Calculated properties

| formula | space group | case | functional | remark | density of states within about 0.4 eV of the Fermi energy [states/eV per atom] |
|---|---|---|---|---|---|
| Sn$_{2}$Ag$_{8}$Mg | #2 | - | hybrid DFT (HSE06) | - | 0.242 |
| Sn$_{3}$InAu$_{2}$ | #187 | substitutional Zn impurity at the Sn site (Zn$_{\mathrm{Sn}}$) (site 4 of 4), 1 out of 18 | DFT (LDA) | doubtful | 0.457 |